Calculated properties

Within PBE, t-hafnium(IV) oxide ((001) biaxial strain, ε∥ = +1.6%, ε⊥ = 0) is found to have a strain-induced change in total energy of 9.967 meV per atom and an average of the two in-plane principal stresses (tension taken as positive) of 8.856 GPa.
Within PBE, MoAg in Cmmm, no. 65 is found to have an atomic volume of 16.6 Å³/atom.